Computed values

harmonic transition-state theory on optB88-vdW//rev-vdW-DF2 gives the reaction Mo(PF3)6* → Mo(PF3)5* + PF3* on Si-terminated tetragonal MoSi2(112) precovered with 1.8 PF3 per nm² (in-plane cell area 1.65 nm²) (remark: the same calculation in rev-vdW-DF2 missed its lab check on clean surfaces' barriers; the layer rearranges into a lower form than its reference; counts from the reactant's rearranged layer; may be too fast, as any rise to the separated fragments isn't counted) a lg(k_fwd/s⁻¹) at 200 °C of 1.3, a lg(k_fwd/s⁻¹) at 300 °C of 3.3 and a lg(k_fwd/s⁻¹) at 400 °C of 4.8.

harmonic transition-state theory on r2SCAN+rVV10//rev-vdW-DF2 gives the formation of 2 H* from H2* on the Si-terminated (112) facet of tetragonal WSi2 initially covered by 9.6 H adatoms per nm² (in-plane cell area 1.24 nm²) (remark: the same calculation in rev-vdW-DF2 missed its lab check on clean surfaces' barriers) a lg(k_fwd/s⁻¹) at 200 °C of -5.1, a lg(k_fwd/s⁻¹) at 300 °C of -2.7, a lg(k_fwd/s⁻¹) at 400 °C of -0.9 and a log10 of the reactive sticking coefficient at 300 °C, neglecting site blocking by the layer of -13.7.

harmonic transition-state theory on optB88-vdW//rev-vdW-DF2 gives the elementary step CH3CH(CH3)OH* → CH3C(CH3)OH* + H* on PF3-covered Ir(111) with 2.9 preadsorbed PF3 per nm² (in-plane cell area 1.03 nm²) (remark: the same calculation in rev-vdW-DF2 missed its lab check on clean surfaces' barriers; may be too fast, as any rise to the separated fragments isn't counted) a lg(k_fwd/s⁻¹) at 200 °C of 6.6, a lg(k_fwd/s⁻¹) at 300 °C of 7.8 and a lg(k_fwd/s⁻¹) at 400 °C of 8.7.

harmonic transition-state theory on rev-vdW-DF2 gives the reaction Rh(C2H4)2(acac)* + O* → Rh(C2H4)2* + CH3C(O)2CHC(CH3)O* on Rh(111) precovered with 7.6 O per nm² (1.57 nm² cell, acac: acetylacetonate) (remark: this method missed its lab check on clean surfaces' barriers; the layer has a lower arrangement that the search missed; the barrier may be too high, as the path starts above the reactants' lowest state; the layer rearranges into a higher form than its reference, and a lower one may exist; the search may have missed a lower arrangement of the layer; the barrier may be too low, as DFT didn't follow the whole path; DFT didn't follow the whole path; may be too fast, as any rise to the separated fragments isn't counted) a log10 of the forward reaction rate per site in s⁻¹ at unit coverages and 200 °C of -6.8, a log10 of the forward reaction rate per site in s⁻¹ at unit coverages and 300 °C of -3.5 and a log10 of the forward reaction rate per site in s⁻¹ at unit coverages and 400 °C of -1.3.

harmonic transition-state theory on RPBE//rev-vdW-DF2 gives Al(CH3)2Cl* → Al(CH3)Cl* + CH3* over IrAl(110) terminated by Al and Ir, PF3 precoverage 2.9 nm⁻² (in-plane cell area 1.02 nm²) (remark: a bond is so stretched that an adsorbate may be little more than its pieces; it may split as it lands; the saddle has no imaginary mode on a rigid slab; may be too fast, as any rise to the separated fragments isn't counted) a lg(k_fwd/s⁻¹) at 200 °C of 10.7, a lg(k_fwd/s⁻¹) at 300 °C of 11.1 and a lg(k_fwd/s⁻¹) at 400 °C of 11.4.

harmonic transition-state theory on optB88-vdW//rev-vdW-DF2 predicts that Al(CH3)2Br* → Al(CH3)2* + Br* on the Al-terminated D0₂₃ ZrAl3(110) surface (remark: the same calculation in rev-vdW-DF2 missed its lab check on barriers) has a lg(k_fwd/s⁻¹) at 200 °C of 11.9, a lg(k_fwd/s⁻¹) at 300 °C of 12.0, a lg(k_fwd/s⁻¹) at 400 °C of 12.0, a log10 of the reverse rate constant in s⁻¹ at 300 °C, per site at unit coverages of 11.4 and a base-10 logarithm of the reactive sticking coefficient at 300 °C of 0.0.

harmonic transition-state theory on RPBE//rev-vdW-DF2 gives the reaction Ni(cyclo[C(CHCH3)CHCHCHCH])(EtCp)* → Ni(EtCp)* + cyclo[C(CHCH3)CHCHCHCH]* on Ni(111) (remark: an adsorbate's ring lies on the surface, and has nearly left its metal) a lg(k_fwd/s⁻¹) at 200 °C of 11.9, a lg(k_fwd/s⁻¹) at 300 °C of 12.1 and a lg(k_fwd/s⁻¹) at 400 °C of 12.3.

harmonic transition-state theory on optB88-vdW//rev-vdW-DF2 gives SiI2CH3(ads) → SiICH3(ads) + I(ads) on HfSi(210) (Si termination, b < c < a setting) (remark: the same calculation in rev-vdW-DF2 missed its lab check on barriers) a lg(k_fwd/s⁻¹) at 200 °C of 12.3, a lg(k_fwd/s⁻¹) at 300 °C of 12.4, a lg(k_fwd/s⁻¹) at 400 °C of 12.4 and a log10 of the reverse rate constant in s⁻¹ at 300 °C, per site at unit coverages of 11.3.

harmonic transition-state theory on RPBE//rev-vdW-DF2 gives the reaction AlH(N(CH3)2)2* → AlH(N(CH3)2)* + N(CH3)2* on Al-terminated NiAl(100) a lg(k_fwd/s⁻¹) at 200 °C of 5.4, a lg(k_fwd/s⁻¹) at 300 °C of 6.8, a lg(k_fwd/s⁻¹) at 400 °C of 7.9, a log10 of the reverse rate constant in s⁻¹ at 300 °C, per site at unit coverages of 6.5 and a base-10 logarithm of the reactive sticking coefficient at 300 °C of 0.0.

harmonic transition-state theory on RPBE//rev-vdW-DF2 gives the reaction Ta(HN(CH3)2)(N(CH3)2)3N* → Ta(N(CH3)2)3N* + HN(CH3)2* on N-terminated ε-TaN(10-11) a lg(k_fwd/s⁻¹) at 200 °C of 13.0, a lg(k_fwd/s⁻¹) at 300 °C of 13.1, a lg(k_fwd/s⁻¹) at 400 °C of 13.1 and a log10 of the reverse rate constant in s⁻¹ at 300 °C, per site at unit coverages of -10.3.

harmonic transition-state theory on optB88-vdW//rev-vdW-DF2 predicts that SiBr4* → SiBr3* + Br* on Si-terminated Mo3Si(110) with 11.8 Si/nm² preadsorbed (in-plane cell area 1.35 nm²) (remark: the same calculation in rev-vdW-DF2 missed its lab check on clean surfaces' barriers; the saddle is mainly another motion than the bond's breaking) has a lg(k_fwd/s⁻¹) at 200 °C of 8.0, a lg(k_fwd/s⁻¹) at 300 °C of 8.8, a lg(k_fwd/s⁻¹) at 400 °C of 9.4 and a base-10 logarithm of the reactive sticking coefficient at 300 °C of -2.0.

harmonic transition-state theory on r2SCAN+rVV10//rev-vdW-DF2 predicts that the reaction Co(iPr-amd)2* → Co(CH3CH(CH3)NC(CH2)NCH(CH3)CH3)(iPr-amd)* + H* on Si-terminated CoSi2(111) precovered with 4.0 I per nm² (1.49 nm² cell, iPr-amd: N,N'-diisopropylacetamidinate) (remark: the same calculation in rev-vdW-DF2 missed its lab check on clean surfaces' barriers; may be too fast, as any rise to the separated fragments isn't counted; may be bound too weakly, as this method favours another spin) has a lg(k_fwd/s⁻¹) at 200 °C of -6.4, a lg(k_fwd/s⁻¹) at 300 °C of -3.2 and a lg(k_fwd/s⁻¹) at 400 °C of -1.0.

harmonic transition-state theory on rev-vdW-DF2 gives the reaction Al(CH3CH(CH2)CH3)2(Cp)* → Al(CH3CH(CH2)CH3)2* + (Cp)* on Al/Cu-terminated η2-CuAl(001) (axes b < c < a) (remark: this method missed its lab check on barriers; an adsorbate's ring lies on the surface, and has nearly left its metal) a lg(k_fwd/s⁻¹) at 200 °C of 10.7, a lg(k_fwd/s⁻¹) at 300 °C of 11.4 and a lg(k_fwd/s⁻¹) at 400 °C of 11.8.

harmonic transition-state theory on optB88-vdW//rev-vdW-DF2 gives the reaction Zr(N(CH3)2)3(Cp)* → Zr(N(CH3)2)2(Cp)* + N(CH3)2* on Si-terminated ZrSi2(021) (axes c < a < b) (remark: the same calculation in rev-vdW-DF2 missed its lab check on barriers) a lg(k_fwd/s⁻¹) at 200 °C of 8.0, a lg(k_fwd/s⁻¹) at 300 °C of 8.8, a lg(k_fwd/s⁻¹) at 400 °C of 9.3, a log10 of the reverse rate constant in s⁻¹ at 300 °C, per site at unit coverages of -5.3 and a base-10 logarithm of the reactive sticking coefficient at 300 °C of -0.1.

harmonic transition-state theory on optB88-vdW//rev-vdW-DF2 predicts that the reaction Hf(CpH)(NH2)CpCl* → Hf(CpH)(NH2)(Cp)* + Cl* on Hf/N-terminated HfN(100) (remark: the same calculation in rev-vdW-DF2 missed its lab check on barriers) has a lg(k_fwd/s⁻¹) at 200 °C of 10.0, a lg(k_fwd/s⁻¹) at 300 °C of 10.6, a lg(k_fwd/s⁻¹) at 400 °C of 10.9 and a log10 of the reverse rate constant in s⁻¹ at 300 °C, per site at unit coverages of 9.7.

harmonic transition-state theory on optB88-vdW//rev-vdW-DF2 gives the reaction Ru(PF3)5* → Ru(PF3)4* + PF3* on Ru(0001) precovered with 5.7 NH per nm² (1.59 nm² cell) (remark: the same calculation in rev-vdW-DF2 missed its lab check on clean surfaces' barriers; only an estimate, as no saddle converged; may be too fast, as any rise to the separated fragments isn't counted) a lg(k_fwd/s⁻¹) at 200 °C of 4.5, a lg(k_fwd/s⁻¹) at 300 °C of 6.2, a lg(k_fwd/s⁻¹) at 400 °C of 7.3 and a log10 of the reactive sticking coefficient at 300 °C, neglecting site blocking by the layer of -4.6.

harmonic transition-state theory on r2SCAN+rVV10//rev-vdW-DF2 gives the reaction MoHCp(CO)3* → MoHCp(CO)2* + CO* on Mo(110) precovered with 11.4 H per nm² (in-plane cell area 1.75 nm²) (remark: the same calculation in rev-vdW-DF2 missed its lab check on clean surfaces' barriers; it may split as it lands; the saddle has no imaginary mode on a rigid slab; DFT didn't follow the whole path; the saddle is mainly another motion than the bond's breaking; may be too fast, as any rise to the separated fragments isn't counted) a lg(k_fwd/s⁻¹) at 200 °C of 12.4, a lg(k_fwd/s⁻¹) at 300 °C of 12.5 and a lg(k_fwd/s⁻¹) at 400 °C of 12.6.

harmonic transition-state theory on rev-vdW-DF2 predicts that AlH(CH3)(ads) → Al(CH3)(ads) + H(ads) on Al/Cu-terminated θ-CuAl2(101) (remark: this method missed its lab check on barriers) has a lg(k_fwd/s⁻¹) at 200 °C of 10.3, a lg(k_fwd/s⁻¹) at 300 °C of 10.8, a lg(k_fwd/s⁻¹) at 400 °C of 11.2 and a log10 of the reverse rate constant in s⁻¹ at 300 °C, per site at unit coverages of 9.4.

harmonic transition-state theory on optB88-vdW//rev-vdW-DF2 predicts that AlH(CH3)2* → AlH(CH3)* + CH3* over CoAl(110) terminated by Al and Co, CO precoverage 6.6 nm⁻² (in-plane cell area 0.91 nm²) (remark: the same calculation in rev-vdW-DF2 missed its lab check on clean surfaces' barriers; the layer rearranges into a higher form than its reference, and a lower one may exist) has a lg(k_fwd/s⁻¹) at 200 °C of 3.4, a lg(k_fwd/s⁻¹) at 300 °C of 4.9, a lg(k_fwd/s⁻¹) at 400 °C of 5.9, a log10 of the reverse rate constant in s⁻¹ at 300 °C, per site at unit coverages of 3.3 and a log10 of the reactive sticking coefficient at 300 °C, neglecting site blocking by the layer of 0.0.

harmonic transition-state theory on rev-vdW-DF2 predicts that the reaction Ru(CH3CH(CH2)CH3)Cl3* + H* → RuCl3* + CH3CH(CH3)CH3* on Al/Ru-terminated RuAl(110) (remark: this method missed its lab check on barriers) has a log10 of the forward reaction rate per site in s⁻¹ at unit coverages and 200 °C of 2.9, a log10 of the forward reaction rate per site in s⁻¹ at unit coverages and 300 °C of 4.8, a log10 of the forward reaction rate per site in s⁻¹ at unit coverages and 400 °C of 6.1 and a log10 of the reverse rate constant in s⁻¹ at 300 °C, per site at unit coverages of 8.6.

harmonic transition-state theory on r2SCAN+rVV10//rev-vdW-DF2 predicts that the Mo(NH)F(a) + H(a) → Mo(NH)(a) + HF(a) step on a β-Mo2N(001) slab with both Mo and N in the terminating layer (remark: the same calculation in rev-vdW-DF2 missed its lab check on barriers) has a log10 of the forward reaction rate per site in s⁻¹ at unit coverages and 200 °C of -17.0, a log10 of the forward reaction rate per site in s⁻¹ at unit coverages and 300 °C of -11.6 and a log10 of the forward reaction rate per site in s⁻¹ at unit coverages and 400 °C of -7.8.

harmonic transition-state theory on optB88-vdW//rev-vdW-DF2 gives the reaction dmap* + H2O2* → Hdmap* + OOH* on Cu(111) (Hdmap: 1-dimethylamino-2-propanol, dmap: 1-dimethylamino-2-propoxide) (remark: the same calculation in rev-vdW-DF2 missed its lab check on barriers) a log10 of the forward reaction rate per site in s⁻¹ at unit coverages and 200 °C of 11.1, a log10 of the forward reaction rate per site in s⁻¹ at unit coverages and 300 °C of 11.4, a log10 of the forward reaction rate per site in s⁻¹ at unit coverages and 400 °C of 11.7 and a log10 of the reverse rate constant in s⁻¹ at 300 °C, per site at unit coverages of 13.1.

harmonic transition-state theory on optB88-vdW//rev-vdW-DF2 predicts that the reaction Ti(N(CH3)2)2Cl2* → Ti(CH3NCH2)(N(CH3)2)Cl2* + H* on Al-terminated Al3Ti(110) precovered with 17.1 H per nm² (in-plane cell area 1.4 nm²) (remark: the same calculation in rev-vdW-DF2 missed its lab check on clean surfaces' barriers; the layer rearranges into a higher form than its reference, and a lower one may exist; the barrier may be far too high, as the path may not begin at the reactant's lowest pose; the search may have missed a lower arrangement of the layer; the barrier may be too low, as DFT didn't follow the whole path; may be too fast, as any rise to the separated fragments isn't counted) has a lg(k_fwd/s⁻¹) at 200 °C of -0.1, a lg(k_fwd/s⁻¹) at 300 °C of 2.1 and a lg(k_fwd/s⁻¹) at 400 °C of 3.7.

harmonic transition-state theory on rev-vdW-DF2 gives the reaction SiH3CH3* → SiH2CH3* + H* on Ru/Si-terminated CsCl-type RuSi(110) with 8.2 CH3 per nm² preadsorbed (in-plane cell area 0.97 nm²) (remark: this method missed its lab check on clean surfaces' barriers; the surface itself rearranges; the layer rearranges into a higher form than its reference, and a lower one may exist) a lg(k_fwd/s⁻¹) at 200 °C of 10.2, a lg(k_fwd/s⁻¹) at 300 °C of 10.7, a lg(k_fwd/s⁻¹) at 400 °C of 11.1, a log10 of the reverse rate constant in s⁻¹ at 300 °C, per site at unit coverages of 8.5 and a log10 of the reactive sticking coefficient at 300 °C, neglecting site blocking by the layer of -4.5.

harmonic transition-state theory on rev-vdW-DF2 gives the reaction SiH2Cl2* → SiHCl2* + H* on Ni/Si-terminated NiSi(111) precovered with 1.9 (Cp) per nm² (1.54 nm² cell) (remark: this method missed its lab check on clean surfaces' barriers; an adsorbed state may be short-lived; getting through the layer probably has a higher barrier; no saddle, as the path falls straight to the products) a lg(k_fwd/s⁻¹) at 200 °C of 12.0, a lg(k_fwd/s⁻¹) at 300 °C of 11.9 and a lg(k_fwd/s⁻¹) at 400 °C of 11.7.

harmonic transition-state theory on optB88-vdW//rev-vdW-DF2 predicts that the surface reaction SiH3Cl* → SiH3* + Cl* over IrSi(011), Si-terminated, axes b < a < c, with a preadsorbed F density of 5.1 per nm² (in-plane cell area 1.57 nm²) (remark: the same calculation in rev-vdW-DF2 missed its lab check on clean surfaces' barriers; it may split as it lands) has a lg(k_fwd/s⁻¹) at 200 °C of -7.0, a lg(k_fwd/s⁻¹) at 300 °C of -3.7 and a lg(k_fwd/s⁻¹) at 400 °C of -1.3.

harmonic transition-state theory on rev-vdW-DF2 predicts that the reaction TiCpCl* → TiCl* + (Cp)* on Si/Ti-terminated C54-TiSi2(131) (axes a < b < c) (remark: this method missed its lab check on barriers; the saddle has no imaginary mode on a rigid slab; the surface itself rearranges; DFT didn't follow the whole path) has a lg(k_fwd/s⁻¹) at 200 °C of -2.2, a lg(k_fwd/s⁻¹) at 300 °C of 0.4, a lg(k_fwd/s⁻¹) at 400 °C of 2.2 and a log10 of the reverse rate constant in s⁻¹ at 300 °C, per site at unit coverages of 7.5.

harmonic transition-state theory on RPBE//rev-vdW-DF2 predicts that the reaction Co(acac)3* + H* → Co(acac)2* + Hacac* on Co/Si-terminated CoSi(100) precovered with 10.2 H per nm² (1.56 nm² cell, Hacac: acetylacetone (enol), acac: acetylacetonate) (remark: the barrier may be too low, as DFT didn't follow the whole path; DFT didn't follow the whole path; may be too fast, as any rise to the separated fragments isn't counted) has a log10 of the forward reaction rate per site in s⁻¹ at unit coverages and 200 °C of -18.4, a log10 of the forward reaction rate per site in s⁻¹ at unit coverages and 300 °C of -13.4 and a log10 of the forward reaction rate per site in s⁻¹ at unit coverages and 400 °C of -9.8.

harmonic transition-state theory on optB88-vdW//rev-vdW-DF2 gives the step HI* → H* + I* on the Si-terminated NbSi2(10-12) surface with an I precoverage of 5.2 nm⁻² (in-plane cell area 1.53 nm²) (remark: the same calculation in rev-vdW-DF2 missed its lab check on clean surfaces' barriers; the surface itself rearranges; the saddle is mainly another motion than the bond's breaking) a lg(k_fwd/s⁻¹) at 200 °C of 10.6, a lg(k_fwd/s⁻¹) at 300 °C of 10.9, a lg(k_fwd/s⁻¹) at 400 °C of 11.1 and a log10 of the reverse rate constant in s⁻¹ at 300 °C, per site at unit coverages of 1.3.

harmonic transition-state theory on rev-vdW-DF2 predicts that the loss of one F atom from adsorbed AlHF2 to the Pt(111) surface, leaving AlHF* and F* (remark: this method missed its lab check on barriers; no saddle was found on the path) has a lg(k_fwd/s⁻¹) at 200 °C of 0.3, a lg(k_fwd/s⁻¹) at 300 °C of 2.6, a lg(k_fwd/s⁻¹) at 400 °C of 4.3, a log10 of the reverse rate constant in s⁻¹ at 300 °C, per site at unit coverages of 13.1 and a base-10 logarithm of the reactive sticking coefficient at 300 °C of -5.5.

harmonic transition-state theory on rev-vdW-DF2 predicts that SiBr2I2* → SiBrI2* + Br* on the Si-terminated Mo5Si3(110) surface (remark: this method missed its lab check on barriers; a much lower path may exist; DFT didn't follow the whole path) has a lg(k_fwd/s⁻¹) at 200 °C of -4.9, a lg(k_fwd/s⁻¹) at 300 °C of -1.7, a lg(k_fwd/s⁻¹) at 400 °C of 0.5, a log10 of the reverse rate constant in s⁻¹ at 300 °C, per site at unit coverages of -5.6 and a base-10 logarithm of the reactive sticking coefficient at 300 °C of 0.0.

harmonic transition-state theory on RPBE//rev-vdW-DF2 gives the reaction Ni(CH2CHCH2)(Cp)* + H* → Ni(Cp)* + CH3CHCH2* on Ni-terminated δ-Ni2Si(100) (axes b < a < c) (remark: an adsorbate's ring lies on the surface, and has nearly left its metal; only an estimate, as no saddle converged) a log10 of the forward reaction rate per site in s⁻¹ at unit coverages and 200 °C of 5.5, a log10 of the forward reaction rate per site in s⁻¹ at unit coverages and 300 °C of 6.9 and a log10 of the forward reaction rate per site in s⁻¹ at unit coverages and 400 °C of 7.9.